DFT results

the gas-phase reaction BMe2(StBu) → BMe2 + StBu was studied in a collision-limit estimate on CCSD(T)//PBE0-D3(BJ) (remark: not checked against measurements), where its upper bound on log10(k∞/s⁻¹) at 200 °C equals -28.5, its upper bound on log10(k∞/s⁻¹) at 300 °C equals -20.1 and its upper bound on log10(k∞/s⁻¹) at 400 °C equals -14.2.